amorphous In-Ga-Zn oxide (In:Ga:Zn = 3:1:2), O atom (neighbours Zn at 2.04 Å (which has 4 O), In at 2.07 Å (6 O), In at 2.24 Å (5 O), In at 2.29 Å (5 O); 2.71 Å from the defect) at an O vacancy (charge 0; the missing O was bonded to 3 In; nearest metals In at 1.3 Å, In at 1.9 Å, In at 2.6 Å, In at 3.6 Å and Zn at 3.8 Å) by r²SCAN (remark: not checked against measurements; a learned potential made the glass; with the core hole its sign may differ) => initial-state contribution to the O 1s binding energy shift from the average over O atoms in the defect-free film 0.15 eV, O 1s BE shift (initial state only, same atom, defective minus pristine) 0.38 eV
a-InGaZnO₄ at a low density of 5.24 g/cm³, O atom (bonded to 2 Ga and 1 Zn; 1.68 Å from the defect) at interstitial H (charge +1; as a hydroxyl; nearest metals Ga at 2.5 Å, Ga at 2.6 Å, Zn at 2.6 Å, In at 2.7 Å and Ga at 2.9 Å) by r²SCAN (remark: not checked against measurements; a learned potential made the glass; without the cell's charged background, about 0.2 eV higher per unit of positive charge; with the core hole its sign may differ) => initial-state contribution to the O 1s binding energy shift from the average over O atoms in the defect-free film 0.51 eV, O 1s BE shift (initial state only, same atom, defective minus pristine) 0.60 eV